First-principles data

| Formula | Symmetry | System | Functional | HR factor of the defect | Room-temperature linewidth of the acceptor emission band [eV] |
|---|---|---|---|---|---|
| MgBeSi2P4 | I-4 | B-for-Si substitution | the study of a defect (r²SCAN, along one configuration coordinate) | 8.4 | 0.37 |
| Cd2SnSiAs4 | I-4 | Ge on As's site | the study of a defect (r²SCAN+rVV10, along one configuration coordinate) | 6.0 | 0.21 |
| BeZnSi2As4 | I-4 | Ge-for-As substitution | the study of a defect (r²SCAN, along one configuration coordinate) | 5.0 | 0.24 |
| Cd5Se4S | P3m1 | As on Se's site | the study of a defect (r²SCAN+rVV10, along one configuration coordinate) | 13.1 | 0.29 |